Compound, Symmetry, Theory, Remark, Result
TaNb₃Co₄Si₄, P4̄3m, LDA, -, B_0 222 GPa
TaNb₂Mo₅, I4/mmm, PET-OMAD-S (machine-learned potential), without LO-TO splitting, highest phonon wavenumber at q = 0 (without LO–TO splitting) 241 cm⁻¹
IrGeTe₄, P1̄, PBEsol, -, a 4.028 Å; unit cell dimension b 6.729 Å; lattice parameter c 6.766 Å; mass density 8.504 g/cm³; average nearest-neighbor distance 2.669 Å; average nearest-neighbor distance around Ge (CN = 6) 2.808 Å
YbWO4, Cmmm, PBEsol+U, 4f levels left out, calculated bandgap 1.06 eV